Computed values

We ran r2SCAN on HSE06 geometries on the complex formed by a gallium-on-arsenic antisite defect and arsenic-site silicon (Ga_As–Si_As) in zinc-blende gallium(III) arsenide (F-43m) (charge +1, spin 1, about Cs symmetry, nucleus: As with 4 Ga at 2.43 to 2.47 Å, 4.03 Å from the atom with the most spin, mean of 2 alike) (remark: the ground state is unsure; the isotropic part lacks core polarization; in a test radical the isotropic part was over 25% off the all-electron value) and found that its isotropic hyperfine coupling to arsenic-75 is 17.4 MHz and its ⁷⁵As dipolar hyperfine coupling A_dip (A∥ = A_iso + 2A_dip) is 9.02 MHz.